DFT results

compound, space group, case, observed, functional, theoretical band gap [eV]
Sr4Zn4Bi3AsF4, "I4mm, #107", -, -, r2SCAN meta-GGA, 0.29
Ta, P63/mmc, "(0001) surface, 13.7 Å film", "bulk Ta (phase not stated): band gap = 0 eV (a metal, no gap)", HSE06 hybrid DFT, 0.00
In8Al, I4/mmm, -, -, HSE06 hybrid DFT, 0.00
Pt2Ni8Ga (110) surface, "C2/m, #12", d_slab = 6.9 Å, -, HSE06 hybrid DFT, 0.00
Pd2SnSe3, "P-3m1, #164", -, -, HSE06 hybrid DFT, 0.00
SbAsTe3, "C2/m, #12", "nanosheet, layer number N = 1", -, HSE06+D3, 0.74
CoAsP, "P2_1/c, #14", -, -, HSE06 hybrid DFT, 0.60
RuCo6 (10-11) surface, "R-3, #148", d_slab = 4.1 Å, -, HSE06 hybrid DFT, 0.00